Benchmark for CdPd(CN)6 (Fm-3m)

Density
- calculated, r2SCAN: 1.89 g/cm³
- measured: 1.92 g/cm³ (cubic Prussian blue analog)